polar Pca2₁ phase of HfO2 with 6.25 cat.% Ti, (001) film, biaxial strain ε = 0%, one quasi-random cation arrangement in a Hf30Ti2O64 cell; DFT-r2SCAN (remark: not checked against measurements); tr(ε^S)/3 (static, relative) 24.2; clamped out-of-plane dielectric constant of the film (static) 25.1; tr(ε_∞)/3 4.84; static relative permittivity ε_r along the long axis a at constant strain 20.9; static relative permittivity ε_r along the b axis at constant strain 26.5; static dielectric constant along the polar c axis at fixed strain 25.1
the reaction NH2* → NH* + H* on Rh(111); harmonic transition-state theory on r2SCAN+rVV10//rev-vdW-DF2 (remark: the same calculation in rev-vdW-DF2 missed its lab check on barriers; the slab's lower magnetic state isn't used); log10 of the forward rate coefficient in s⁻¹ at 200 °C 5.1; log10 of the forward rate coefficient in s⁻¹ at 300 °C 6.5; log10 of the forward rate coefficient in s⁻¹ at 400 °C 7.6; common logarithm of the rate constant of the back reaction in s⁻¹ per site, at 300 °C and unit coverages 2.5
8L WS2 (AbA BcB CaC AbA BcB CaC AbA BcB stacking), stacking listed bottom to top, anions in uppercase; rev-vdW-DF2 with spin-orbit coupling (remark: not checked against measurements); calculated energy gap 0.72 eV
amorphous InGaZnO_x (In/Ga/Zn molar ratio 1/2/1), In atom (bonded to 6 O; 3.76 Å from the defect) at an O vacancy (charge 0; the missing O was bonded to 1 In, 2 Ga and 1 Zn; nearest metals Ga at 1.6 Å, In at 1.7 Å, Ga at 2.5 Å, Zn at 2.6 Å and In at 3.8 Å); HSE06 on r2SCAN geometries (remark: such values missed their lab check, which had only other elements; a learned potential made the glass); indium-115 quadrupolar coupling C_Q -418 MHz
polar orthorhombic (Pca21) Hf0.5Zr0.5O2 with Y on 12.5% of the cation sites and compensating vacancies on 3.12% of the O sites, (001) film at +2% biaxial strain, one quasi-random Hf14Zr14Y4O62 cell, single domain, axis 1 the long one and 3 along the polarization as counted from fluorite; r2SCAN+rVV10 (remark: not checked against measurements); 33 component of the piezoelectric stress tensor e -1.58 C/m²; 31 component of the piezoelectric stress tensor e -1.94 C/m²; 32 component of the piezoelectric stress tensor e -1.52 C/m²; 15 component of the piezoelectric stress tensor e -0.25 C/m²; 24 component of the piezoelectric stress tensor e 0.48 C/m²
dissociation of B2(OH)4 into HOB(OH)B(O)OH and H in the gas phase, parent molecule: tetrahydroxydiboron; PBE0-D3(BJ)//ωB97X-D3(BJ) (remark: not checked against measurements); energy required to break the bond at T = 0 K 4.33 eV
one Bi atom on suspended single-layer 1H-MoS2 with a pair of neighbouring V_S in the upper face, at its adsorption site for approach from above; r2SCAN+rVV10 (remark: this method missed its lab check); height relative to the layer mid-plane (negative below) 2.18 Å
V_O defect in amorphous InGaZnO4, sample #1, 168 atoms; DFT-HSE06 (remark: a learned potential made the glass; not checked against measurements; the highest saddle's energy is only estimated); migration energy for long-range transport measured from the global-minimum site, charge state +2 1.55 eV
CHF2OCH3⁺ → F⁺ + CH3OCHF in the gas phase, parent molecule: difluoromethyl methyl ether; ωB97M-V//ωB97X-D3(BJ) (remark: not checked against measurements); fragmentation energy at 0 K 11.81 eV
copper (Fm-3m), tensile axis ∥ [100], all other σ_ij = 0; DFT-r2SCAN (remark: past the first instability in r2SCAN); lateral strain normal to both the tensile axis and [010] at 25% elongation -5.6 %; lateral strain normal to both the tensile axis and [010] at 25.6% elongation -5.6 %; lateral strain normal to both the tensile axis and [010] at 26.2% elongation -5.7 %; lateral strain normal to both the tensile axis and [010] at 27.5% elongation -5.8 %; lateral strain normal to both the tensile axis and [010] at 30% elongation -5.9 %; lateral strain normal to both the tensile axis and [010] at 32.5% elongation -6.1 %
gaseous GaFCl⁻, singlet, anion of: chlorofluorogallium; ωB97X-D3(BJ); harmonic frequency 1 of 3 (lowest to highest) 155 cm-1; harmonic frequency 2 of 3 (lowest to highest) 248 cm-1; harmonic frequency 3 of 3 (lowest to highest) 506 cm-1
clean TiN(100) surface, inhibitor layer of aniline (bound by aniline → C6H6N* + ½ H2), lateral cell area: 1.78 nm²; RPBE//r2SCAN+rVV10 (remark: r2SCAN+rVV10 missed its lab check on layers' densities and losses; its electronic state is in doubt); reaction energy per additional molecule on increasing the coverage from 3.4 to 3.9 nm⁻² 0.46 eV; reaction energy per additional molecule on increasing the coverage from 3.9 to 4.5 nm⁻² 0.05 eV; reaction energy per additional molecule on increasing the coverage from 4.5 to 5 nm⁻² 2.90 eV